First-principles data

[LAK on r2SCAN geometries] In-Ga-Zn oxide (amorphous, 1:1:4 metal atomic ratio), Zn atom (bonded to 4 O at 1.95 to 2.07 Å), sample 4, generated by quenching, no defect introduced (remark: such values missed their lab check; a learned potential made the glass; the sign means little, as η is near 1): ⁶⁷Zn C_Q = -15.8 MHz
[one-shot HSE06 on r2SCAN+rVV10 orbitals and geometries] free-standing (001) slab of monoclinic (P21/c) HfO2 with 2 cation layers, clean surface (remark: not checked against measurements; it may have no barrier to the lower form; only metastable; the k-mesh can miss a band edge): IP (surface with the higher vacuum level) = 7.99 eV, ionisation energy on the lower-vacuum-level side = 7.97 eV, depth of the conduction band minimum below the higher of the two surface vacuum levels = 2.99 eV, electron affinity χ at the face with the lower vacuum level = 2.97 eV, calculated bandgap (counting any surface states) = 5.00 eV
[transition-state theory on rev-vdW-DF2//r2SCAN+rVV10 (no better than guessing on published processes)] bare Mo(110) vs. amorphous Si3N4, NH2 and NH densities 4.3 and 4.3 nm⁻², initial uptake of MoCl5 after the inhibitor pinacolborane (100 Pa; a layer with a one-molecule gap in each cell wherever it stays), gas-phase precursor at a pressure of 10 Pa (remark: this method missed its lab check on sticking probabilities; first steps on ideal surfaces, not a film's selectivity; one patch of a glass that a learned potential made; the slab has a lower form; this approach missed its lab check on selectivity; uptake on Mo(110) is rough; uptake on Si3N4 may be too high): log10 of the relative uptake rate on Mo(110) versus Si3N4 at 250 °C = 0.0, log10 of the relative uptake rate on Mo(110) versus Si3N4 at 400 °C = 0.8, log10 of the relative uptake rate on Mo(110) versus Si3N4 at 550 °C = 1.7
[r2SCAN+rVV10] tetragonal (P42/nmc) HfO2 with Nd on 6.25% of the cation sites and compensating vacancies on 1.56% of the O sites, clamped to the polar phase's (111) plane at 0% biaxial strain, in its own lowest orientation, one quasi-random Hf30Nd2O63 cell (remark: the tetragonal cell is distorted, and is tetragonal only on average): ρ = 10.275 g/cm^3, effective polar phonon frequency = 231 1/cm
[HSE06-D3(BJ)//r2SCAN+rVV10] α-cristobalite SiO2(101) with 4.9 single silanols per nm², reaction O-WF5* + NH3 → O-WF4(NH2)* + HF (co-reactant's ligand exchange; following O-H* + WF6 → O-WF5* + HF; the grafted W is bonded to one O of the surface), 1.63 nm² cell (remark: not checked against measurements): adsorption energy of the reactant before it reacts (negative values mean binding) = -0.73 eV, reaction energy at the most stable site found, from separated reactants to separated products = 0.22 eV
[r2SCAN on r2SCAN+rVV10 geometries] amorphous Nb2O5 network, reaction Nb-O + H2O → Nb-OH + H-O of one molecule with one Nb-O bond, one representative site, d(Nb–O) = 2 Å, ∠Nb–O–Nb = 163°, attacked Nb bound to 6 O, leaving O to 2 Nb (remark: barely checked against measurements; a learned potential made the glass; other bonds change too; probably about 0.2 eV too low, to judge by coupled cluster on molecules; the search is unsure in glasses with a metal; the attacked bond doesn't fully break): barrier height ΔE‡ relative to the infinitely separated molecule and glass = 0.72 eV
[HSE06 hybrid DFT] alpha-GeTe (R3m), Nb_Ge defect (remark: this method missed its lab check on levels): emission bandwidth at 300 K for electron capture by a center of charge +1 = 0.19 eV
[DD-PBE0 + transition-state theory with r2SCAN prefactors] an O vacancy in amorphous In-Ga oxide (In:Ga = 1:5), 180-atom sample no. 7 (remark: a learned potential made the glass; not checked against measurements): E_a of defect diffusion in charge state +2, 100–400 °C = 1.18 eV, log10 of the pre-exponential factor of the diffusion coefficient in cm²/s, q = +2, from 100 to 400 °C = -2.9
[r2SCAN-D4//ωB97X-D3(BJ)] gas-phase dissociative electron attachment e⁻ + MoCl5(NHMe) → MoCl5 + NHMe⁻ (remark: not checked against measurements): thermodynamic energy threshold E_thr at 0 K = 1.35 eV
[r2SCAN+rVV10] H12Si108 model of a-Si:H with 10% H, reaction Si-Si + NH3 → Si-NH2 + H-Si of one molecule with one Si-Si bond, local geometry of one bond chosen for a low-lying saddle point: length 2.49 Å, target Si attached to 4 Si, departing Si attached to 4 Si at 82°, 111° and 132° relative to the bond (remark: not checked against measurements; a learned potential made the glass; some cells of the glass have a lower form): E(pre-reaction complex) − E(empty glass) − E(free molecule) = 0.03 eV
[LAK on r2SCAN geometries] amorphous Ga2O3, O atom (neighbours Ga at 1.91 Å (which has 4 O), Ga at 1.94 Å (5 O), Ga at 1.96 Å (4 O); 2.39 Å from the defect) at an O vacancy (charge +1; the missing O was bonded to 2 Ga; nearest metals Ga at 1.7 Å, Ga at 1.9 Å, Ga at 3.0 Å, Ga at 3.5 Å and Ga at 3.6 Å) (remark: a learned potential made the glass; this form is never the stable one in HSE06): s-channel spin population in the atom's projector augmented-wave sphere = 0.004 electrons, atomic p spin population (PAW sphere) = 0.073 electrons
[rev-vdW-DF2 on r2SCAN+rVV10 geometries] a-SiBCN (8 at.% H, Si28B24N54C8H10 supercell), one CH4 molecule, deepest energy well in a single cell, centered 2.42 Å from the closest atom of the undisturbed matrix, with a closest H–H contact of 2.20 Å (remark: not checked against measurements; the glass is a bond-switching model; for the intact gas, which may also react with the glass): incorporation energy E_inc (free-gas reference, negative means bound) = -0.39 eV
[rev-vdW-DF2] Co_2 cluster on a 1T-PtSe2 monolayer, unreacted adsorbed state (remark: the same calculation in r2SCAN+rVV10 missed its lab check; rests on an intact structure that is metastable against reacting with the surface): energy of the heaped or upright form less the flat-lying form = 0.45 eV
[r2SCAN+rVV10] single Re adatom on freestanding graphene with a trivacancy (V3) (remark: not checked against measurements; leaving the opening costs more): ΔE‡ for passage through the sheet, relative to the landing site = 0.25 eV
[r2SCAN+rVV10] 2-atom In cluster on Si(100)-(2×1):H with one H on each dimer atom, most stable configuration found, no reaction with the surface (remark: this method missed its lab check; rests on an intact structure that is metastable against reacting with the surface; the flat form isn't level): E_b/n relative to isolated adatoms (positive = attractive) = 0.27 eV, energy to remove one atom from the cluster as an isolated adatom = 0.55 eV, E_bind per atom, free-atom reference (positive = stable) = 1.37 eV
[CCSD(T)//PBE0-D3(BJ)] gas-phase reaction Al(CH3CH(CH3)O)(N(CH3)2)2 → Al(N(CH3)2)2 + CH3CH(CH3)O (remark: not checked against measurements): ΔH_298K of reaction = 492.7 kJ mol⁻¹
[ωB97M-V//ωB97X-D3(BJ)] Cl⁻ + Sb(CF3)Cl⁺ ion-pair channel of gas-phase Sb(CF3)Cl2 under electron impact (remark: not checked against measurements): thermodynamic energy threshold E_thr at 0 K = 8.49 eV
[r2SCAN+rVV10 with PBEsol's Born charges and ε∞] rutile TiO2 with 1 Ti replaced by Si in a supercell of 8 formula units, (110) film clamped to the lattice of SnO2, space group P1, the ideal rutile cell's axes a ≤ b, single domain at 0 K and fixed strain (remark: this method missed its lab check; for one orientation of the dopants; the cell is polar, so this may be a frozen ferroelectric's response; r2SCAN+rVV10 missed a lab check of how strain shifts anatase's soft mode; undoped rutile TiO2 comes out much too soft): polarisation response to a 1 MV/cm field normal to the film, in the more polarisable sense = 3.26 μC cm⁻², dielectric energy storage density under 1 MV/cm perpendicular to the film for the softer field sign = 1.64 J/cm³
[HSE06 hybrid DFT] V_O in TaN(001)/a-Al2O3/TaN(001) with 4.8 additional O/nm², 4.1 angstrom from the electrode's outer atomic plane at interface no. 1, inside non-crystalline Al2O3, bonding partners 3 Al, 8.0×10¹³ per square centimetre (remark: one site in one model): electrons donated by the defect to the electrode (Bader) = 0.01, smallest Al-Al separation across the vacancy = 3.07 Å
[transition-state theory on optB88-vdW//r2SCAN+rVV10] bare (010) surface plane of NiSi (Pnma indexing, shortest cell edge along b), reaction HfCl4 → HfCl3* + Cl* at a full inhibitor layer of (dimethylamino)trimethylsilane (bound by SiMe3(NMe2) → SiC5H14N* + ½ H2; 0.9 per nm²), 10 Pa gas pressure, 1.13 nm² cell (remark: not checked against measurements; the slab has a lower form; with estimated vibrations): Arrhenius activation energy E_a with the adsorbed state as initial state, T = 250 °C = 0.46 eV, common logarithm of the forward reaction rate coefficient (per second, from the adsorbed state) at 250 °C = 8.7, log10 of the backward rate constant (s⁻¹) at 250 °C = 8.5, log10(r_fwd / s⁻¹) per site at 250 °C, reverse reaction neglected = 4.1
[rev-vdW-DF2] IrF6* + B* → IrF5* + BF* on Ir(111) (remark: the saddle is only one stage's, and another may be higher; DFT didn't follow the whole path): length of the breaking Ir-F bond in the transition state = 1.92 Å, length of the forming F-B bond in the transition state = 2.47 Å, magnitude of the TS imaginary frequency with the slab atoms held fixed = 24 1/cm, transition-state net Bader charge of the adsorbate = -0.48 e, zero-point vibrational energy correction to the forward reaction barrier = 0.00 eV
[transition-state theory with Eckart tunneling on r2SCAN-D4//ωB97X-D3(BJ)] gas-phase reaction WF6 + Si(NH2)(OSiH3)3 → W(NHSi(OSiH3)3)F5 + HF, second reactant: a molecular model of an amino group on oxide; surface modeled: silicon oxynitride (remark: not checked against measurements): common logarithm of the high-pressure limiting rate coefficient in cm³ molecule⁻¹ s⁻¹ at 100 °C = -28.5, common logarithm of the high-pressure limiting rate coefficient in cm³ molecule⁻¹ s⁻¹ at 200 °C = -25.9, common logarithm of the high-pressure limiting rate coefficient in cm³ molecule⁻¹ s⁻¹ at 300 °C = -24.3, common logarithm of the high-pressure limiting rate coefficient in cm³ molecule⁻¹ s⁻¹ at 400 °C = -23.1
[scalar-relativistic r2SCAN] an isolated pair of neutral Cu and I atoms, lowest electronic state found, head-on collision, by centre-of-mass energy (remark: not checked against measurements): turning-point distance for a collision energy of 1000 eV = 0.636 Å, turning-point distance for a collision energy of 3000 eV = 0.4566 Å
[r2SCAN meta-GGA] Co at the Σ13 (320)[001] symmetric tilt grain boundary in fcc Cu, one solute atom per 0.69 nm² (remark: not checked against measurements): FS segregation energy with the solute in its most stable site on either fracture surface, substitutional site in bulk Cu as zero (negative = bound) = -0.01 eV
[rev-vdW-DF2] adsorbed cyclo-C(CH2CH3)CH2CH2CH2CH on the (10-15) surface of ruthenium (remark: this method missed its lab check): adsorption energy E_ads (negative = bound) = -2.17 eV, formation energy relative to CH4(g) and H2(g) = 3.71 eV
[HSE06 hybrid DFT] near-interface Ga dangling bond backed by three N, SiO2 on GaN(1-100), 0.7 Å into the GaN from interface 1, total charge 0, reaction: Ga• + H2 → Ga-H + H (remark: one path at one site in one model; the end was held apart, and is no minimum; not checked against measurements): reaction energy = 0.97 eV
[transition-state theory on optB88-vdW//r2SCAN+rVV10] clean Mo(110) surface, reaction CHO2* → CHO* + O* at a full inhibitor layer of HCOOH (bound by HCOOH → CHO2* + ½ H2; 7.2 per nm²), 1.54 nm² periodic slab model (remark: r2SCAN+rVV10 missed its lab check on layers' densities and losses; the product can fall back, so it assumes a further step that takes 1 s; the products may lie far above their lowest places; with estimated vibrations): log10 of the site-normalized net reaction rate in s⁻¹ at 150 °C, with competing channels neglected = -18.0, log10 of the site-normalized net reaction rate in s⁻¹ at 250 °C, with competing channels neglected = -14.6, log10 of the site-normalized net reaction rate in s⁻¹ at 350 °C, with competing channels neglected = -12.3, log10 of the site-normalized net reaction rate in s⁻¹ at 450 °C, with competing channels neglected = -10.7
[r2SCAN meta-GGA] In-Ga-Zn oxide (amorphous, 3:1:2 metal atomic ratio), O atom (bonded to 1 In and 2 Zn; 3.05 Å from the defect) at an O vacancy holding two H (charge 0; as two H on metals; the missing O was bonded to 1 In, 1 Ga and 2 Zn; nearest metals Zn at 1.9 Å, Ga at 1.9 Å, Zn at 2.2 Å, In at 2.8 Å and Ga at 3.4 Å) (remark: not checked against measurements; a learned potential made the glass; with the core hole its sign may differ): initial-state oxygen 1s core-electron binding energy minus its mean value in the film without defects = -1.00 eV, ΔE_B(O 1s, initial state) with respect to the same site in the defect-free cell = -0.35 eV
[scalar-relativistic r2SCAN] S–I pair (neutral atoms, isolated), interaction energy as a fraction of the bare internuclear repulsion, lowest state identified (remark: not checked against measurements): ratio of the interatomic potential to the unscreened nuclear Coulomb repulsion at 0.25 Å = 0.182, ratio of the interatomic potential to the unscreened nuclear Coulomb repulsion at 0.3 Å = 0.145, ratio of the interatomic potential to the unscreened nuclear Coulomb repulsion at 0.35 Å = 0.115, ratio of the interatomic potential to the unscreened nuclear Coulomb repulsion at 0.4 Å = 0.0926, ratio of the interatomic potential to the unscreened nuclear Coulomb repulsion at 0.45 Å = 0.0757, ratio of the interatomic potential to the unscreened nuclear Coulomb repulsion at 0.5 Å = 0.0631
[r2SCAN-D4//ωB97X-D3(BJ)] Hf(GeH3)Cl2 + Cl channel of gas-phase Hf(GeH3)Cl3 dissociation (remark: not checked against measurements): BDE at 0 K = 5.45 eV
[ωB97X-D3(BJ)] product complex (PC) for the ligand exchange SiH2Cl2(g) + Al(C2H5)3(g) → SiHCl2CH2CH3(g) + AlH(C2H5)2(g), S = 0: r(Si–H) of the scissile bond = 2.81 Å, Si–H Mayer BO (bond cleaved in the reaction) = 0.06, r(Al–C) of the scissile bond = 4.02 Å, Al–C Mayer BO (bond cleaved in the reaction) = 0.00, Si–C separation for the bond created by the reaction = 1.85 Å, Si-C Mayer bond order (bond formed by the reaction) = 1.12
[rev-vdW-DF2] Al(N(CH3)2)(acac) adsorbed on Al/Ir-terminated IrAl(110), acac: acetylacetonate: shortest Al-Ir distance (adsorbate Al, surface Ir) = 2.41 Å, minimum Al-Al bond length between adsorbate and surface = 2.85 Å, shortest N-Al distance (adsorbate N, surface Al) = 2.07 Å, longest C–C bond in the adsorbed species = 1.49 Å, longest Al-O bond length in the adsorbate = 1.84 Å, intramolecular C–O bond length of the adsorbed species = 1.30 Å